Task: estimate the LDA result for a 2D slab of HfCrS2Te2 (#10) (1 layer).
Answer: D(E) averaged from about 0.2 eV below to about 0.2 eV above E_F 0.406 states/eV per atom, spin polarisation near the Fermi level 53.60 % and maximum spin magnetic moment on a single atom 2.376 Bohr magnetons